| crystal | case | theory | remark | result |
|---|---|---|---|---|
| hydroxylated monoclinic HfO2(-111), with 2.3 terminal OH and 2.3 bridging OH per nm² | reaction O-H* + Hf(NMe2)4 → O-Hf(NMe2)3* + HNMe2 (Hf(NMe2)4 = tetrakis(dimethylamido)hafnium), 1.31 nm² cell | r2SCAN+rVV10 | not checked against measurements | final-state energy with products adsorbed, relative to reactants at infinite separation -3.17 eV; ΔE, separated reactants → separated products -2.72 eV; by-product desorption energy 0.45 eV |
| a-SiO2 with a surface OH coverage of 4.1 per nm² | reaction O-[C2H6ClSi]* + Ru(EtCp)2 → O-Ru(EtCp)* + [C2H6ClSi]EtCp (Ru(EtCp)2 = bis(ethylcyclopentadienyl)ruthenium) at a full inhibitor layer of dichlorodimethylsilane (bound by SiMe2Cl2 + H* → SiC2H6Cl* + HCl; 2.8 per nm²), less one molecule per cell,, 1.45 nm² of surface per supercell | optB88-vdW//r2SCAN+rVV10 | not checked against measurements; one patch of a glass that a learned potential made; the slab has a lower form | ΔE, separated reactants → separated products 2.98 eV |
| amorphous InGaZnO4 with 6.9 OH per nm² | reaction O-H* + O-SiCl3* → (O)2SiCl2* + HCl (later ligand exchange; following O-H* + SiCl4 → O-SiCl3* + HCl; the grafted Si is bonded to one O of the surface), 1.16 nm² cell | rev-vdW-DF2//r2SCAN+rVV10 | not checked against measurements; may be largely strain; one patch of a glass that a learned potential made | reaction energy with products at infinite separation 0.20 eV; pre-desorption reaction energy (to adsorbed products) -0.24 eV; product desorption energy 0.43 eV |
| amorphous SiBCN with 8 at.% H (Si28B24N54C8H10 model) | reaction B-N + H2 → B-H + H-N of one molecule with one B-N bond, at one 1.55 Å bond chosen for a low-energy saddle point, where the B under attack has 3 N neighbours and the leaving N has 2 B and 1 Si, its other bonds lying at 105° and 118° to this one | PBE0-D3(BJ) on r2SCAN+rVV10 geometries | the same calculation in r2SCAN+rVV10 missed its lab check on reaction energies; the glass is a bond-switching model; this glass's gap and easiest reactions may be those of defects | energy of reaction from the separated gas molecule and glass, negative when energetically favored -1.30 eV |